Computed values

When HCl(ads) on surface-fluorinated wurtzite-structure ZnO(10-10) with 11.9 F per 100 Å² (coverage 0.75 per nm², reacted: split into Cl (on Zn) and H (on O), 1 Cl-H bond opened) is calculated with r2SCAN+rVV10 (remark: not checked against measurements; the surface is metastable, as it has a lower form; other products may be lower), the reactive adsorption energy E_ads vs. gas-phase adsorbate (more negative = stronger binding) is -1.73 eV.

When the gas-phase reaction Sc(Me-amd)Cp2 → ScCp2 + Me-amd (Me-amd: N,N'-dimethylacetamidinate) is calculated with a collision-limit estimate on ωB97M(2)//PBE0-D3(BJ) with Lindemann falloff (remark: not checked against measurements), the upper-limit log10 k (k in s⁻¹) at 300 °C with 100 Pa of N2 as bath gas is -20.9.

We ran HISS on the •Si≡Si3 defect near the Al2O3/Si(001) interface (0.9 Å into the Si from interface 1, the upper (001) face of Si against Al2O3, total charge +1, reaction: Si-H + H in a bond of the channel → bare Si + H2) (remark: one path at one site in one model; an end point may not be fully relaxed; the path dips below its start; the path dips below its end; the same calculation in HSE06 missed its lab check) and found that its energy of reaction (final minus initial state) is 0.46 eV.

We ran DFT (PBEsol) on N at the coincidence interface of Ir(111) with N-terminated WC-type TaN(0001) (one solute atom per 1.02 nm², matched at 16:13 surface cells, rotated by 13.9°, TaN strained by 2.7% and 2.7%) (remark: the same calculation in r2SCAN missed its lab check; an idealized interface, with no sites tried inside the TaN; the fracture surfaces are metastable) and found that its Δ(2γ_int) per solute atom in the Rice-Wang model, solute on the Ir fracture surface (negative = embrittling) is -2.36 eV.